First-principles data

- PdAgSn4 (P4/mmm, #123), In at the Sn position (In(Sn)), substituted fraction x = 1/16: hybrid DFT (HSE06) density of states within about 0.4 eV of the Fermi energy 0.377 states/eV per atom